DFT results

formula	space group	case	method	remark	ΔE_sub [eV]
La6GeTe5	C2/m	Te-site Br (Br(Te)) (site 3 of 3), sublattice concentration 1/15	vdW-DF	doubtful: it includes the strain energy of another functional's geometry	-0.1
tantalum diboride	P-3m1	Ta-site Ni (Ni(Ta)), sublattice concentration 1/18	r²SCAN	-	1.0
distrontium copper trioxide	Immm	O-site H (H(O)) (next to 1 Cu), sublattice concentration 1/15	GGA-PBEsol	-	3.4
La3GeSe2	C2/m	Ge-site Si (Si(Ge)), sublattice concentration 1/5	r²SCAN	-	0.5
CdSnPAs	I212121	Sb substituting for As, 1 in 8	vdW-DF2	doubtful: it includes the strain energy of another functional's geometry	0.3
Mo2WSe2Te4	P-6m2	W-site Sb (Sb(W)), sublattice concentration 1/4	r²SCAN+rVV10	-	3.0
Zn2Au2YMg	P-3m1	Zn-site Cd (Cd(Zn)), sublattice concentration 1/12	r²SCAN+SOC	doubtful: it includes the strain energy of another functional's geometry	0.4
CoIrW2	P4/mmm	Co-site Cu (Cu(Co)), sublattice concentration 1/8	optB86b-vdW	doubtful: it includes the strain energy of another functional's geometry	0.8